Formula & Case & Method & Mean bond length from Zr to the ligand's phosphoryl O [Å] & Mean bond length from Zr to hydroxide [Å] & Mean bond length from Zr to water [Å] & Number of hydrogen bonds donated to the outer waters & Number of hydrogen bonds accepted from the outer waters \\
\hline
[Zr(HPO4)(OH)(H2O)4]+ in aqueous media & pentagonal bipyramidal, singlet, ligand bound by 2 phosphoryl O, protonated at phosphoryl O; ligand, in any protonation state: phosphate & B3LYP-D4/C-PCM with 12 explicit outer waters & 2.171 & 2.022 & 2.233 & 8 & 7 \\